Simulation summary

| compound | symmetry | functional | DOS near EF (about ±0.4 eV) [states/eV per atom] |
|---|---|---|---|
| ZrPtNi3Pd | R3m | LDA | 1.024 |